Simulation summary

CsRbNaBP2 (space group C2/m) / r2SCAN+rVV10 / electron eff. mass (2° off the (100) normal) 0.40 mₑ / electron mass 2° off the c-axis 0.85 mₑ / me*[010] 1.0 mₑ
BaSrOSe (space group Pca2_1) / r2SCAN+rVV10 / me*[010] 0.30 mₑ / me* along a 0.44 mₑ / effective electron mass in the c direction 0.51 mₑ
Bi5O7F (space group P-1) / r2SCAN+rVV10 / electron effective mass along a direction 29° from [11−1] 0.86 mₑ / electron effective mass along a direction 35° from [1−11] 0.97 mₑ / electron effective mass along a direction 4° from [1−1−1] 1.6 mₑ
K2Ba(NO2)4 (space group C2/m) / DFT (r2SCAN) / me*[010] 12 mₑ
Ba2PdO3 (space group Immm) / DFT (r2SCAN) / me*[010] 0.17 mₑ / effective electron mass in the c direction 2.0 mₑ / me* along a 6.5 mₑ
Rb3Mg2PaO6 (space group C2/m) / DFT (r2SCAN) / [101]-direction electron mass 5.1 mₑ / me*[010] 34 mₑ
CaYAuTe2Se (space group Cmcm) / r2SCAN+rVV10 / me* along a 0.36 mₑ / me*[010] 0.39 mₑ / effective electron mass in the c direction 0.66 mₑ
C14H24Cl2N4O10 (space group P-1) / r2SCAN+rVV10 / me* (2° from [100]) 4.7 mₑ / electron effective mass at 10° from the b axis 49 mₑ
Sr3MoN4 (space group Pbca) / DFT (r2SCAN) / me* along a 0.83 mₑ / effective electron mass in the c direction 1.2 mₑ / me*[010] 4.2 mₑ
K3NpMo2O10 (space group P-1) / DFT (r2SCAN) / me* along a 15 mₑ
KCuPuBr5 (space group C2/c) / r2SCAN+rVV10 / effective electron mass in the c direction 15 mₑ / me*[010] 23 mₑ / effective mass of electrons normal to the (100) plane 35 mₑ
RbAuSe2S (space group C2/c) / r2SCAN+rVV10 / electron eff. mass (21° off the (100) normal) 0.75 mₑ / electron effective mass along a direction 12° from [10−1] 1.1 mₑ / me*[010] 1.8 mₑ
Cs3ZrOF5 (space group I4mm) / DFT (r2SCAN) / in-plane (ab) electron effective mass 0.52 mₑ / effective electron mass in the c direction 0.46 mₑ
Ra2ZnF6 (space group I4/mmm) / DFT (r2SCAN) / in-plane (ab) electron effective mass 0.48 mₑ / effective electron mass in the c direction 0.54 mₑ
In2Sn2S5 (space group C2/m) / r2SCAN+rVV10 / me*[010] 0.38 mₑ / electron mass 3° off the c-axis 0.43 mₑ / electron eff. mass (3° off the (100) normal) 0.48 mₑ
Mn2TiO6 (space group C2/m) / r2SCAN+U+rVV10 / effective electron mass in the c direction 1.8 mₑ / me*[010] 1.9 mₑ / effective mass of electrons normal to the (100) plane 35 mₑ
Ba3Sr2As3 (space group P6_3/mcm) / r2SCAN+rVV10 / in-plane (ab) electron effective mass 0.96 mₑ / effective electron mass in the c direction 0.14 mₑ
CsYSeS (space group P-3m1) / r2SCAN+rVV10 / in-plane (ab) electron effective mass 0.48 mₑ / effective electron mass in the c direction 0.56 mₑ
cesium permanganate (space group Pnma) / DFT (r2SCAN) / me* along a 6.7 mₑ / me*[010] 9.7 mₑ / effective electron mass in the c direction 12 mₑ
KMnCmWO6 (space group P2_1) / r2SCAN+U / me*[010] 0.95 mₑ / me* along a 1.3 mₑ
PbGe4O9 (space group C2) / DFT (r2SCAN) / electron mass 7° off the c-axis 0.83 mₑ / electron eff. mass (7° off the (100) normal) 8.6 mₑ / me*[010] 21 mₑ
C3H9NOSi (space group P21/c) / r2SCAN+rVV10 / me*[010] 1.5 mₑ / electron mass 8° off the c-axis 3.7 mₑ / electron eff. mass (8° off the (100) normal) 5.7 mₑ
C12H18Br4 (space group Cc) / r2SCAN+rVV10 / electron eff. mass (10° off the (100) normal) 2.3 mₑ / electron mass 10° off the c-axis 6.0 mₑ / me*[010] 25 mₑ
Sr2SiS4 (space group Pnma) / DFT (r2SCAN) / me*[010] 0.44 mₑ / me* along a 0.76 mₑ / effective electron mass in the c direction 1.8 mₑ